Simulation summary

When an adlayer of CO on Al-terminated Al3Ti(110) (1.4 nm² cell) is calculated with r2SCAN+rVV10//rev-vdW-DF2 (remark: not checked against measurements; the surface itself rearranges; at best metastable in rev-vdW-DF2; a forced packing, past saturation), the mean adsorption energy per adsorbate (negative if bound) (15.0 per nm²) is -0.69 eV. We ran RPBE//rev-vdW-DF2 on the PF3-covered Mo/N-terminated β-Mo2N(001) surface (surface cell area 1.08 nm²) (remark: not checked against measurements; at best metastable in rev-vdW-DF2) and found that its mean adsorption energy per adsorbate (negative if bound) (0.9 per nm²) is -0.86 eV, its mean adsorption energy per adsorbate (negative if bound) (3.7 per nm²) is -0.71 eV and its mean adsorption energy per adsorbate (negative if bound) (4.6 per nm²) is -0.55 eV. We ran optB88-vdW//rev-vdW-DF2 on an adlayer of AlF on Ir(111) (1.03 nm² cell) (remark: not checked against measurements; lies above a mixture of thinner and denser layers in rev-vdW-DF2) and found that its mean adsorption energy per adsorbate (negative if bound) (5.8 per nm²) is -3.52 eV and its mean adsorption energy per adsorbate (negative if bound) (9.7 per nm²) is -3.42 eV. We ran r2SCAN+rVV10//rev-vdW-DF2 on CO* on Ru(10-11) (surface cell area 0.93 nm²) (remark: a forced packing, past saturation) and found that its mean adsorption energy per adsorbate (negative if bound) (16.2 per nm²) is -1.55 eV. We ran optB88-vdW//rev-vdW-DF2 on CH3 adsorbed on Al-terminated θ-CuAl2(001) (surface cell area 1.46 nm²) (remark: not checked against measurements) and found that its mean adsorption energy per adsorbate (negative if bound) (0.7 per nm²) is -2.30 eV, its mean adsorption energy per adsorbate (negative if bound) (2.7 per nm²) is -2.32 eV, its mean adsorption energy per adsorbate (negative if bound) (5.5 per nm²) is -2.31 eV, its mean adsorption energy per adsorbate (negative if bound) (8.2 per nm²) is -2.20 eV and its mean adsorption energy per adsorbate (negative if bound) (9.6 per nm²) is -2.03 eV. We ran RPBE//rev-vdW-DF2 on NH3/Mo5Si3(110) adlayer system with Si termination (surface cell area 1.01 nm²) (remark: not checked against measurements) and found that its mean adsorption energy per adsorbate (negative if bound) (1.0 per nm²) is -0.44 eV, its mean adsorption energy per adsorbate (negative if bound) (2.0 per nm²) is -0.38 eV, its mean adsorption energy per adsorbate (negative if bound) (3.0 per nm²) is -0.32 eV, its mean adsorption energy per adsorbate (negative if bound) (4.0 per nm²) is -0.14 eV and its mean adsorption energy per adsorbate (negative if bound) (5.0 per nm²) is 0.01 eV. We ran rev-vdW-DF2 on an adlayer of CH3 on N/Ti-terminated TiN(100) (1.07 nm² cell) (remark: not checked against measurements) and found that its mean adsorption energy per adsorbate (negative if bound) (9.3 per nm²) is -1.44 eV and its mean adsorption energy per adsorbate (negative if bound) (10.2 per nm²) is -1.28 eV. We ran RPBE//rev-vdW-DF2 on an adlayer of NH3 on Rh(211) (1.07 nm² cell) and found that its mean adsorption energy per adsorbate (negative if bound) (0.9 per nm²) is -0.71 eV, its mean adsorption energy per adsorbate (negative if bound) (3.7 per nm²) is -0.46 eV, its mean adsorption energy per adsorbate (negative if bound) (5.6 per nm²) is -0.32 eV and its mean adsorption energy per adsorbate (negative if bound) (7.5 per nm²) is -0.12 eV. We ran optB88-vdW//rev-vdW-DF2 on CO(ads) on CoSi2(110), mixed Co–Si termination (surface cell area 1.21 nm²) (remark: not checked against measurements) and found that its mean adsorption energy per adsorbate (negative if bound) (9.9 per nm²) is -1.31 eV and its mean adsorption energy per adsorbate (negative if bound) (10.7 per nm²) is -1.17 eV. We ran optB88-vdW//rev-vdW-DF2 on PF3* on Si-terminated IrSi(011) (axis setting b < a < c) (surface cell area 1.57 nm²) (remark: not checked against measurements) and found that its mean adsorption energy per adsorbate (negative if bound) (4.4 per nm²) is -1.15 eV and its mean adsorption energy per adsorbate (negative if bound) (5.1 per nm²) is -1.11 eV. When an adlayer of CO on Si-terminated tetragonal MoSi2(112) (1.24 nm² cell) is calculated with RPBE//rev-vdW-DF2 (remark: not checked against measurements; at best metastable in rev-vdW-DF2; lies above a mixture of thinner and denser layers in rev-vdW-DF2), the mean adsorption energy per adsorbate (negative if bound) (12.9 per nm²) is 0.20 eV. When N(CH3)3(ads) on NiAl(110), mixed Al–Ni termination (surface cell area 0.94 nm²) is calculated with rev-vdW-DF2 (remark: not checked against measurements), the mean adsorption energy per adsorbate (negative if bound) (1.1 per nm²) is -1.01 eV and the mean adsorption energy per adsorbate (negative if bound) (2.1 per nm²) is -0.89 eV. We ran RPBE//rev-vdW-DF2 on an adlayer of AlCl on Al-terminated RuAl(100) (1.07 nm² cell) (remark: not checked against measurements; at best metastable in rev-vdW-DF2) and found that its mean adsorption energy per adsorbate (negative if bound) (11.2 per nm²) is -0.89 eV. When NO* on W(110) (surface cell area 1.14 nm²) is calculated with r2SCAN+rVV10//rev-vdW-DF2 (remark: a forced packing, past saturation), the mean adsorption energy per adsorbate (negative if bound) (18.4 per nm²) is -1.89 eV. When NH3(ads) on Ti5Si3(0001), mixed Si–Ti termination (surface cell area 1.44 nm²) is calculated with optB88-vdW//rev-vdW-DF2 (remark: not checked against measurements; its magnetic state may differ from rev-vdW-DF2's; the program warned about an electronic state), the mean adsorption energy per adsorbate (negative if bound) (5.6 per nm²) is -0.94 eV. When an overlayer of NO species on the ZrSi2(021) slab terminated by Si atoms (bulk axes c < a < b) (surface cell area 0.92 nm²) is calculated with rev-vdW-DF2 (remark: not checked against measurements; lies above a mixture of thinner and denser layers in rev-vdW-DF2), the mean adsorption energy per adsorbate (negative if bound) (3.3 per nm²) is -2.61 eV. We ran optB88-vdW//rev-vdW-DF2 on NO(ads) on HfN(100), mixed Hf–N termination (surface cell area 1.03 nm²) (remark: not checked against measurements) and found that its mean adsorption energy per adsorbate (negative if bound) (1.0 per nm²) is -3.13 eV, its mean adsorption energy per adsorbate (negative if bound) (1.9 per nm²) is -3.13 eV, its mean adsorption energy per adsorbate (negative if bound) (2.9 per nm²) is -3.13 eV, its mean adsorption energy per adsorbate (negative if bound) (3.9 per nm²) is -3.04 eV and its mean adsorption energy per adsorbate (negative if bound) (4.9 per nm²) is -2.88 eV. When CH3/t-WSi2(112), Si-terminated surface (surface cell area 1.24 nm²) is calculated with rev-vdW-DF2 (remark: not checked against measurements; the surface itself rearranges; at best metastable in rev-vdW-DF2), the mean adsorption energy per adsorbate (negative if bound) (11.3 per nm²) is -1.81 eV. We ran optB88-vdW//rev-vdW-DF2 on an adlayer of CH2CHCHCH2 on Mo(110) (1.12 nm² cell) (remark: a forced packing, past saturation) and found that its mean adsorption energy per adsorbate (negative if bound) (4.5 per nm²) is -1.57 eV. When a layer of NH3 adsorbates on the mixed Sc–Si termination of ScSi(010) (axis convention c < a < b) (surface cell area 1.16 nm²) is calculated with r2SCAN+rVV10//rev-vdW-DF2 (remark: not checked against measurements), the mean adsorption energy per adsorbate (negative if bound) (0.9 per nm²) is -1.09 eV and the mean adsorption energy per adsorbate (negative if bound) (3.4 per nm²) is -1.03 eV. We ran r2SCAN+rVV10//rev-vdW-DF2 on an adlayer of AlF on Al-terminated Al3Ta(110) (1.4 nm² cell) (remark: not checked against measurements) and found that its mean adsorption energy per adsorbate (negative if bound) (0.7 per nm²) is -1.65 eV and its mean adsorption energy per adsorbate (negative if bound) (10.8 per nm²) is -2.32 eV. When CH3(ads) on RhAl(110), mixed Al–Rh termination (surface cell area 1.01 nm²) is calculated with rev-vdW-DF2 (remark: not checked against measurements), the mean adsorption energy per adsorbate (negative if bound) (1.0 per nm²) is -1.93 eV, the mean adsorption energy per adsorbate (negative if bound) (3.0 per nm²) is -1.90 eV, the mean adsorption energy per adsorbate (negative if bound) (4.9 per nm²) is -1.88 eV, the mean adsorption energy per adsorbate (negative if bound) (5.9 per nm²) is -1.86 eV, the mean adsorption energy per adsorbate (negative if bound) (7.9 per nm²) is -1.80 eV and the mean adsorption energy per adsorbate (negative if bound) (8.9 per nm²) is -1.71 eV. When AlCl* on Ni(111) (surface cell area 0.85 nm²) is calculated with r2SCAN+rVV10//rev-vdW-DF2 (remark: not checked against measurements), the mean adsorption energy per adsorbate (negative if bound) (9.4 per nm²) is -3.46 eV and the mean adsorption energy per adsorbate (negative if bound) (10.6 per nm²) is -3.25 eV. When CH3/NbSi2(10-12) adlayer system with Si termination (surface cell area 1.53 nm²) is calculated with RPBE//rev-vdW-DF2 (remark: not checked against measurements; the surface itself rearranges; at best metastable in rev-vdW-DF2; may be far too high, as forms that rebuild the surface were set aside), the mean adsorption energy per adsorbate (negative if bound) (11.1 per nm²) is -1.17 eV and the mean adsorption energy per adsorbate (negative if bound) (11.7 per nm²) is -1.01 eV. We ran optB88-vdW//rev-vdW-DF2 on C6H6 adlayer on Si-terminated C54-TiSi2(111) (surface cell area 1.82 nm²) (remark: not checked against measurements; at best metastable in rev-vdW-DF2; lies above a mixture of thinner and denser layers in rev-vdW-DF2) and found that its mean adsorption energy per adsorbate (negative if bound) (2.8 per nm²) is -0.35 eV. We ran r2SCAN+rVV10//rev-vdW-DF2 on NO/Mo3Si(110) adlayer system with Si termination (surface cell area 1.35 nm²) (remark: not checked against measurements; at best metastable in rev-vdW-DF2; a forced packing, past saturation; may be too high, as it was run without spin) and found that its mean adsorption energy per adsorbate (negative if bound) (17.7 per nm²) is -1.02 eV. We ran r2SCAN+rVV10//rev-vdW-DF2 on a layer of adsorbed NH3 on Ni/Si-terminated NiSi(010) (lattice parameters b < a < c) (surface cell area 1.16 nm²) (remark: not checked against measurements) and found that its mean adsorption energy per adsorbate (negative if bound) (0.9 per nm²) is -1.31 eV, its mean adsorption energy per adsorbate (negative if bound) (3.5 per nm²) is -1.10 eV, its mean adsorption energy per adsorbate (negative if bound) (5.2 per nm²) is -0.86 eV and its mean adsorption energy per adsorbate (negative if bound) (6.9 per nm²) is -0.72 eV. When CO(ads) on CoAl(110), mixed Al–Co termination (surface cell area 0.91 nm²) is calculated with r2SCAN+rVV10//rev-vdW-DF2 (remark: not checked against measurements; the slab's lower magnetic state isn't used), the mean adsorption energy per adsorbate (negative if bound) (1.1 per nm²) is -2.53 eV, the mean adsorption energy per adsorbate (negative if bound) (6.6 per nm²) is -2.46 eV, the mean adsorption energy per adsorbate (negative if bound) (8.8 per nm²) is -2.34 eV, the mean adsorption energy per adsorbate (negative if bound) (9.9 per nm²) is -2.12 eV, the mean adsorption energy per adsorbate (negative if bound) (11.0 per nm²) is -1.94 eV and the mean adsorption energy per adsorbate (negative if bound) (13.2 per nm²) is -1.65 eV. We ran RPBE//rev-vdW-DF2 on NO(ads) on IrAl(110), mixed Al–Ir termination (surface cell area 1.02 nm²) (remark: not checked against measurements; at best metastable in rev-vdW-DF2) and found that its mean adsorption energy per adsorbate (negative if bound) (13.7 per nm²) is -0.44 eV. When a C6H6 adlayer on the Al-terminated γ-TiAl(110) surface (surface cell area 1.83 nm²) is calculated with RPBE//rev-vdW-DF2 (remark: not checked against measurements), the mean adsorption energy per adsorbate (negative if bound) (0.5 per nm²) is 0.19 eV, the mean adsorption energy per adsorbate (negative if bound) (1.1 per nm²) is 0.21 eV, the mean adsorption energy per adsorbate (negative if bound) (1.6 per nm²) is 0.22 eV, the mean adsorption energy per adsorbate (negative if bound) (2.2 per nm²) is 0.23 eV and the mean adsorption energy per adsorbate (negative if bound) (2.7 per nm²) is 0.21 eV. We ran optB88-vdW//rev-vdW-DF2 on a layer of adsorbed COD on the Cu(111) slab (0.9 nm² cell, cod: 1,5-cyclooctadiene) (remark: not checked against measurements; at best metastable in rev-vdW-DF2; a forced packing, past saturation) and found that its mean adsorption energy per adsorbate (negative if bound) (4.4 per nm²) is 1.44 eV.